compound; case; functional; remark; result
InGaZnO4 (space group R3m) doped with 1.4×10²¹ cm⁻³ Sb on 11.1% of the Zn sites; crystal with separate Ga and Zn layers, neutral dopants in a periodic supercell, undoped r2SCAN lattice parameters, Cs site symmetry, without SOC; TASK on r2SCAN geometries; "not checked against measurements; another form is close in energy, and other methods may prefer it"; "calculated mean energy of the impurity band in the gap (above the valence band edge) 1.45 eV; calculated bottom of the impurity band in the gap (above the valence band edge) 1.19 eV; calculated top of the impurity band in the gap (above the valence band edge) 1.52 eV; filling of the impurity band in the gap 100 %; share on Sb of the impurity band in the gap 30 %; share on Sb's neighbors of the impurity band in the gap 51 %"
GaSb (space group F-43m) doped with 2.7×10²⁰ cm⁻³ O occupying 1.56% of the Sb sublattice; neutral-dopant supercell, cell held at the pristine r2SCAN+rVV10 lattice, point symmetry 3m at the site, spin-orbit coupling omitted; TASK on r2SCAN geometries; "not checked against measurements; another form is close in energy, and other methods may prefer it"; "calculated mean energy of the impurity band in the gap (above the valence band edge) 0.66 eV; calculated bottom of the impurity band in the gap (above the valence band edge) 0.09 eV; calculated top of the impurity band in the gap (above the valence band edge) 0.82 eV; filling of the impurity band in the gap 50 %; share on O of the impurity band in the gap 4 %; share on O's neighbors of the impurity band in the gap 28 %"
4H-SiC (space group P6₃mc) with 0.781% of the C atoms replaced by Sb (3.8×10²⁰ cm⁻³); ordered array of neutral impurities on hexagonal (h) sites, 4 nearest-neighbor Si, pure host's r2SCAN lattice, local symmetry 3m, spin-orbit coupling neglected; r²SCAN; "not checked against measurements; another form is close in energy, and other methods may prefer it; the valence band edge is ill-defined"; "calculated mean energy of the impurity band in the gap (above the valence band edge) 0.16 eV; calculated bottom of the impurity band in the gap (above the valence band edge) 0.00 eV; calculated top of the impurity band in the gap (above the valence band edge) 0.27 eV; filling of the impurity band in the gap 100 %; share on Sb of the impurity band in the gap 25 %; share on Sb's neighbors of the impurity band in the gap 9 %"
orthorhombic MgZnO2 (Pmc2₁) doped with Sb at 3.12% of the Mg sites, i.e. 6.6×10²⁰ Sb per cm³; ordered alloy, periodically repeated neutral dopants, lattice constants fixed at the undoped r2SCAN values, no SOC; LAK on r2SCAN geometries; not checked against measurements; "calculated mean energy of the impurity band in the gap (above the valence band edge) 0.74 eV; calculated bottom of the impurity band in the gap (above the valence band edge) 0.68 eV; calculated top of the impurity band in the gap (above the valence band edge) 0.75 eV; filling of the impurity band in the gap 100 %; share on Sb of the impurity band in the gap 24 %; share on Sb's neighbors of the impurity band in the gap 56 %"
2H-MoTe2 (P63/mmc) with I on 6.25% of the Te sites (1.6×10²¹ cm⁻³); bulk layered crystal, periodic array of neutral dopants, at the undoped r2SCAN+rVV10 lattice, site symmetry 3m, no spin-orbit coupling; TASK on r2SCAN+rVV10 geometries; "not checked against measurements; another form is close in energy, and other methods may prefer it; its carriers are neither clearly free nor bound"; "calculated mean energy of the impurity band in the gap (above the valence band edge) 0.85 eV; calculated bottom of the impurity band in the gap (above the valence band edge) 0.53 eV; calculated top of the impurity band in the gap (above the valence band edge) 1.35 eV; filling of the impurity band in the gap 47 %; share on I of the impurity band in the gap 3 %; share on I's neighbors of the impurity band in the gap 66 %"
2H-MoTe2 (P63/mmc) with O on 6.25% of the Te sites (1.6×10²¹ cm⁻³); bulk layered crystal, periodic array of neutral dopants, at the undoped r2SCAN+rVV10 lattice, no spin-orbit coupling; LAK on r2SCAN+rVV10 geometries; not checked against measurements; "calculated mean energy of the impurity band in the gap (above the valence band edge) 0.59 eV; calculated bottom of the impurity band in the gap (above the valence band edge) 0.29 eV; calculated top of the impurity band in the gap (above the valence band edge) 0.76 eV; filling of the impurity band in the gap 0.0 %; share on O of the impurity band in the gap 0.0 %; share on O's neighbors of the impurity band in the gap 77 %"
SiGe (space group F-43m) doped with 7.3×10²⁰ cm⁻³ O occupying 3.12% of the Ge sublattice; ordered alloy, periodic array of neutral dopants, at the undoped r2SCAN lattice, site symmetry mm2, no spin-orbit coupling; HSE06 on r2SCAN geometries; not checked against measurements; "calculated mean energy of the impurity band in the gap (above the valence band edge) 0.77 eV; calculated bottom of the impurity band in the gap (above the valence band edge) 0.54 eV; calculated top of the impurity band in the gap (above the valence band edge) 1.04 eV; filling of the impurity band in the gap 0.0 %; share on O of the impurity band in the gap 2 %; share on O's neighbors of the impurity band in the gap 42 %"
4H polytype of SiC (P6₃mc) with selenium substituted for 2.78% of its carbon atoms (1.3×10²¹ dopants per cm³); neutral charge state, periodic dopant images, hexagonal site coordinated by 4 Si, cell held at the pristine r2SCAN lattice, point symmetry m (Cs), SOC neglected; TASK on r2SCAN geometries; "not checked against measurements; another form is close in energy, and other methods may prefer it"; "calculated mean energy of the impurity band in the gap (above the valence band edge) 2.11 eV; calculated bottom of the impurity band in the gap (above the valence band edge) 1.84 eV; calculated top of the impurity band in the gap (above the valence band edge) 2.36 eV; filling of the impurity band in the gap 100 %; share on Se of the impurity band in the gap 3 %; share on Se's neighbors of the impurity band in the gap 24 %"
substitutionally Sn-doped MgZnO2 (Pmc21, 6.25% of Zn sites, 1.3×10²¹ cm⁻³); ordered alloy, periodically repeated neutral dopants, lattice constants fixed at the undoped r2SCAN values, no SOC; HSE06 on r2SCAN geometries; not checked against measurements; "calculated mean energy of the impurity band in the gap (above the valence band edge) 2.11 eV; calculated bottom of the impurity band in the gap (above the valence band edge) 1.92 eV; calculated top of the impurity band in the gap (above the valence band edge) 2.16 eV; filling of the impurity band in the gap 100 %; share on Sn of the impurity band in the gap 32 %; share on Sn's neighbors of the impurity band in the gap 50 %"
BAs (space group F-43m) doped with 5.7×10²⁰ cm⁻³ Cd occupying 1.56% of the B sublattice; periodic dopants in the neutral charge state, lattice vectors of the r2SCAN-relaxed undoped host, spin-orbit effects omitted; LAK on r2SCAN geometries; "not checked against measurements; its carriers are neither clearly free nor bound; the valence band edge is ill-defined"; "calculated mean energy of the impurity band in the gap (above the valence band edge) 0.14 eV; calculated bottom of the impurity band in the gap (above the valence band edge) 0.00 eV; calculated top of the impurity band in the gap (above the valence band edge) 0.33 eV; filling of the impurity band in the gap 65 %; share on Cd of the impurity band in the gap 12 %; share on Cd's neighbors of the impurity band in the gap 26 %"
InGaZnO4 (space group R3m) doped with 1.4×10²¹ cm⁻³ As on 11.1% of the Zn sites; crystal with Ga layers and Zn layers kept apart, neutral dopants (q = 0) in a periodic array, cell vectors fixed at the undoped r2SCAN lattice, site symmetry 1, no spin-orbit interaction; LAK on r2SCAN geometries; "not checked against measurements; another form is close in energy, and other methods may prefer it"; "calculated mean energy of the impurity band in the gap (above the valence band edge) 0.87 eV; calculated bottom of the impurity band in the gap (above the valence band edge) 0.65 eV; calculated top of the impurity band in the gap (above the valence band edge) 0.93 eV; filling of the impurity band in the gap 100 %; share on As of the impurity band in the gap 19 %; share on As's neighbors of the impurity band in the gap 60 %"